We ran DFT (r2SCAN) on Y2Cu2Si3 (Cmcm) and found that its bulk elastic modulus is 113 GPa.
We ran DFT (r2SCAN) on HfMoC2 (R3m) and found that its bulk elastic modulus is 294 GPa.
We ran r2SCAN+U on LaMgMnSnO6 (Pc) and found that its bulk elastic modulus is 145 GPa.
We ran DFT (r2SCAN) on Ca2ZrPt7P3 (I-4m2) and found that its bulk elastic modulus is 163 GPa.
When Hf4AuInN2 (P-6m2) is calculated with DFT (r2SCAN), the bulk elastic modulus is 172 GPa.
We ran DFT (r2SCAN) on La2Rh4P3 (I-4m2) and found that its bulk elastic modulus is 156 GPa.
When TaNbW (Fmm2) is calculated with DFT (r2SCAN), the bulk elastic modulus is 223 GPa.
When K2NaMoF6 (Fm-3m) is calculated with r2SCAN+U, the bulk elastic modulus is 48 GPa.
We ran DFT (r2SCAN) on CaNi5Si2 (Immm) and found that its bulk elastic modulus is 136 GPa.
We ran DFT (r2SCAN) on Y2MgZn4Al3 (P-4m2) and found that its bulk elastic modulus is 77 GPa.
When Ta2Nb5Pd2 (P-1) is calculated with DFT (r2SCAN), the bulk elastic modulus is 189 GPa.
When BaCu4Al8 (I4/mmm) is calculated with DFT (r2SCAN), the bulk elastic modulus is 94 GPa.